C_O near the a-Al2O3/bixbyite In2O3(001) interface, 2.5 Å inside the bixbyite In2O3 layer, measured from interface 1
functional: HISS
remark: one site in one model; a metastable level in HSE06; the defect moves or rebonds away from this site; includes a wider rearrangement of the stack; an unsure charge correction; the same calculation in HSE06 missed its lab check
transition level above valence band of bixbyite In2O3 (+6/+4): 2.75 eV